- parallel MoSi2N4 bilayer halfway between AbBcBbA BcCaCcB and AbBcBbA CaAbAaC stacking, +2% equibiaxial strain, bottom-up stacking notation, uppercase anions: optB86b-vdW (remark: not checked against measurements) total energy relative to AbBcBbA BcCaCcB stacking 13.72 meV per unit cell, interlayer distance between facing atomic planes 3.069 Å
- a bilayer of MoSiGeN4 (N-Si-N-Mo-N-Ge-N from the bottom) on WSi2N4 with its upper layer shifted 5/12 of the cell's long diagonal from AbBcBbA AbBcBbA stacking, sites lettered from the bottom, anions in capitals, strained to a common lattice, AbBcBbA BcCaCcB is at 1/3: r²SCAN+rVV10 (remark: not checked against measurements) total energy relative to AbBcBbA BcCaCcB stacking 7.41 meV per unit cell, interlayer distance between facing atomic planes 3.039 Å, Δφ (electrostatic potential in vacuum, above minus below) -482.7 mV
- bilayer of MoSiGeN4 (N-Si-N-Mo-N-Ge-N from the bottom) in AbBcBbA CaAbAaC stacking, stacking sequence read from the bottom up, capital letters denote anions: rev-vdW-DF2 (remark: not checked against measurements) total energy relative to AbBcBbA BcCaCcB stacking -5.54 meV per unit cell, interlayer distance between facing atomic planes 2.919 Å, Δφ (electrostatic potential in vacuum, above minus below) -1201.3 mV, rigid-layer shear (C) mode frequency 17.6 cm^-1, layer-breathing mode (LBM) frequency for rigid layers 29.3 cm^-1